Simulation summary

Q: What does AM05 give for Si₂CGe [No. 26] (-1% (100) biaxial strain)?
A: The V/N is 15 A^3/atom.